Cr3N2 (space group R-3m) | rVV10 | cell volume per atom: 9.1 Å^3/atom
Ba2CN2Cl2 (space group C2/m) | r2SCAN | density ρ: 3.679 g/cc | mean nearest-neighbour distance: 2.225 Å | cell parameter a: 10.02 Å | lattice parameter b: 4.584 Å | c-axis length: 7.637 Å | cell angle beta (conventional cell): 97.20 deg
CaYCuZn (space group F-43m) | HSE06 | frequency of the lowest Γ-point optical mode (negative values denote imaginary frequencies): 71.14 cm-1
LaAu4Sb (space group F-43m) | PBEsol | compression modulus: 117 GPa
LuSc3Hf2C4 (space group C2) | r2SCAN | cell volume per atom: 15.7 Å^3/atom
ordered Hf0.5Ti0.5NbN (space group Pm) | r2SCAN | E_f: -1.23 eV/atom
ordered HfSn0.5Si0.5O4 (space group Cmm2) | WC | electron effective mass: 0.47 m0
NbCo2Cu (space group Fm-3m), -0.75% biaxial strain in the (001) plane | r2SCAN | frequency of the lowest Γ-point optical mode (negative values denote imaginary frequencies): 209.3 cm-1
WGa2 (space group Cmcm), on the lattice of WAl2 | HSE06 | frequency of the lowest Γ-point optical mode (negative values denote imaginary frequencies): 104.1 cm-1
Sn2PbSi5 (space group P-42m) | r2SCAN (remark: without LO-TO splitting) | highest phonon wavenumber at q = 0 (without LO–TO splitting): 425 cm-1
CaBi2O6 (space group P-31m) | PBEsol | E_f: -1.44 eV/atom
ordered HgGe0.5Si0.5As2 (space group I-4), +2% uniaxial strain along [001], other dimensions held | PBEsol+D3 | strain energy Es: 2.485 meV/atom | uniaxial tensile stress (negative in compression): 1.743 GPa
NaGaSeTe (space group I2_12_12_1) | SevenNet-0 (machine-learned potential) | E_f: -0.73 eV/atom
aluminium monoxycarbide (Al2CO) (space group I-42d) | PET-OMat-S (machine-learned potential) | compression modulus: 149 GPa
ordered Cd0.75Hg0.25Se (space group I-42m) | PBEsol | cell volume per atom: 28.3 Å^3/atom
Fe2NiB2 (space group P2/m) | HSE06 | density of states within about 0.4 eV of the Fermi energy: 0.312 states/eV per atom | spin polarization near the Fermi level: -48.16 % | maximum atom-resolved spin moment: 3.025 μB
Mg2CdO3 (space group P-3m1), at 2 GPa | HSE12 | computed band gap: 4.23 eV
MgBi2HfO6 (space group R3), +1.5% shear strain between [11-20] and [0001] | SevenNet-0 (machine-learned potential) | strain energy Es: 0.372 meV/atom | shearing stress: 0.572 GPa
HfVN2 (space group P-6) | PET-MAD-S 1.6 (machine-learned potential) | compression modulus: 269 GPa
ZnHfO3 (space group R-3) | HSE06+BSE | n_BSE(589 nm): 2.163
Cd2HgS2Se (space group P1) | HSE06+D3(BJ) | cell volume per atom: 22.1 Å^3/atom
ordered Sc2Hf0.5Ti0.5In3 (space group I4/mmm), +2.25% biaxial strain in the (001) plane | r2SCAN (remark: without LO-TO splitting) | highest phonon wavenumber at q = 0 (without LO–TO splitting): 234 cm-1
L10 NiPt (space group P4/mmm) | PET-OMat-S (machine-learned potential) | cell volume per atom: 13.3 Å^3/atom
K2AgIrCl6 (space group P-3m1) | HSE06 | frequency of the lowest Γ-point optical mode (negative values denote imaginary frequencies): -37.86 cm-1
SrZnO2 (space group Cmcm) | rigid-ion Morse (force field) | frequency of the lowest Γ-point optical mode (negative values denote imaginary frequencies): -38.93 cm-1
Ta2WCN2 (space group Pm) | PBEsol | longitudinal sound speed in the polycrystalline material: 6.298 km/s | transverse wave speed cT in a polycrystalline solid: 3.560 km/s | Debye temperature derived from elastic moduli: 527.7 K
LiOsF6 (space group R-3) | HSE06 | cell volume per atom: 14.0 Å^3/atom
CoAuIn3 (space group P3m1), at 6 GPa | PBEsol | phonon-limited basal-plane resistivity at 300 K: 7.719 micro-ohm cm | c-axis resistivity due to electron-phonon scattering at 300 K: 15.66 micro-ohm cm | λe-ph: 0.135 | average distance an electron travels between collisions at 300 K: 20.76 nm
Ti2PdAu3 (space group P4mm), on the lattice of Zr2PdAu3 | PBEsol (remark: without LO-TO splitting) | highest phonon wavenumber at q = 0 (without LO–TO splitting): 218 cm-1
Ag2PbTiS2Se2 (space group C2) | PBEsol | cell volume per atom: 23.3 Å^3/atom
elpasolite-type Cs2NaAlF6, +2% biaxial strain in the (001) plane, other dimensions held | TASK | computed lowest direct bandgap: 10.43 eV
ordered CdSiP0.5SbAs0.5 (space group C2) | HISS+SOC | electron effective mass: 0.15 m0